Computed values

tetragonal GaInS₂ in I4/mcm, no. 140 / LDA / energy of formation -0.64 eV/atom
GaAl2PAs2 in I-4m2 / r²SCAN / mean electron mass 0.34 m_e
tetragonal Al₃Au₄ in I4/mmm, no. 139, +1.8% shear deformation between [110] and [001] / HSE06 / calculated band gap 0.00 eV
tetragonal Ca₃BN₃ in P4/mmm, no. 123 / AM05 / energy of formation -1.07 eV/atom
tetragonal Zn₃PdRh₂ in P4/mmm, no. 123, -0.5% equibiaxial strain in (100) / PBEsol / volume 13.3 Å³/atom
tetragonal SnCa₃Se₄ in P4/mmm, no. 123, -2.4% biaxial (001) strain at constant perpendicular cell length / AM05 / calculated smallest direct gap 0.284 eV
NbPdS2 in P-6m2 / r²SCAN / calculated band gap 0.00 eV
tetragonal Ag₂ZnPt in P4mm, no. 99 / MACE-MPA-0 (machine-learned potential) / elastic constant C44 49.70 GPa / Poisson's ratio (Hill average) 0.349 / longitudinal speed of sound in a polycrystal 3.493 km/s / transverse speed of sound in a polycrystal 1.683 km/s / elastic Debye temperature 221.8 K
wurtzite AlN in P63mc, -2.4% biaxial strain in the (11-20) plane, other dimensions held / HSE06+BSE / refractive index at 589 nm with excitons 2.183; vs lab value: unstrained AlN (P63mc): refractive index 2.15 (at 413.3 nm)
trigonal AlRb₂F₆ in P3̄m1, no. 164 / LDA / calculated band gap 0.00 eV
InGa2B2P5 in R3m, at 1.5 GPa / r²SCAN / calculated band gap 0.45 eV
orthorhombic ZnSiP₂ in Pna2₁, no. 33 / PBEsol / energy of formation -0.31 eV/atom; vs lab value: ZnSiP2 (I-42d): formation enthalpy -123.9 kJ/mol
monoclinic La₆As₂Se₃S in C2, no. 5, at the lattice parameters of La₆P₂Se₃S / PBEsol (remark: without LO-TO splitting) / top optical phonon 240 cm-1
orthorhombic VTa₅ in Cmmm, no. 65, +2.25% biaxial (010) strain at constant perpendicular cell length / PBEsol / density of states within about 0.2 eV of the Fermi level 1.510 states/eV per atom / energy relative to the unstrained cell 23.23 meV/atom / mean in-plane stress, positive in tension 9.146 GPa
monoclinic Zn₄Au₄Y₂CaSr in C2/m, no. 12, -2.4% equibiaxial strain in (001) / PBEsol / calculated band gap 0.00 eV
orthorhombic CuNb₄ in Fmmm, no. 69 / LDA / density of states within about 0.2 eV of the Fermi level 0.907 states/eV per atom
orthorhombic LuLa₃S₄F₄ in Imm2, no. 44 / PBEsol / bulk modulus 97 GPa
RbMgH2F in P4/mmm, +0.75% uniaxial strain along [110] / PBEsol+D4 / static permittivity 8.5
orthorhombic GaIn₃As₄ in Amm2, no. 38 / B1WC (remark: doubtful: it includes the strain energy of another functional's geometry) / energy of mixing from InAs and GaAs in the P42/mnm structure 13.71 meV/atom
orthorhombic ScMgNO in Pmma, no. 51 / MACE-MPA-0 (machine-learned potential) / volume 12.5 Å³/atom
tetragonal Sn₃Si₅ in I4̄2m, no. 121 / QSGW / calculated band gap 0.97 eV
orthorhombic Pt₂Ir₂Sr₄CN₃ in Fmmm, no. 69 / PBEsol / volume 18.5 Å³/atom
TaNi6In in P-6m2 / PBEsol / elastic constant C33 380.1 GPa / elastic constant C44 61.98 GPa / Poisson's ratio (Hill average) 0.333 / longitudinal speed of sound in a polycrystal 5.377 km/s / transverse speed of sound in a polycrystal 2.690 km/s / elastic Debye temperature 391.2 K
MnFe2Al3 in P4/mmm, at 12 GPa / HSE06 (remark: doubtful: the run may have ended in a false, metastable or unconverged electronic or spin state) / largest spin moment on one atom 3.563 μB